DFT results

crystal	system	theory	shortest bond length Hf-O [Å]	longest bond length Hf-O [Å]	bond length Hf-O (to the adsorbate) [Å]
bare m-HfO2(-111) surface	surface Hf atom (bonded to 6 O, and to O of the adsorbate; 0.8 Å below the adsorbate-free surface's top heavy atom) beside adsorbed atomic O, coverage 0.76 per nm²	r²SCAN+rVV10	1.98	2.25	2.30